{"compound": "Pt4GeSi3", "space_group": "Pm", "system": "neutral Pt vacancy (site 3 of 4), 32-atom cell", "method": "DFT (PBEsol)", "average outward breathing displacement of the defect's nearest neighbours [Å]": -0.101, "maximum atomic displacement in the host lattice [Å]": 0.299}